Computed values

| compound | space group | system | method | birefringence at 2000 nm |
|---|---|---|---|---|
| Ba2BiCl | R-3m, rhombohedral | gap: own, wavelength: 2000, thickness: 500 | r²SCAN+rVV10 | 0.011 |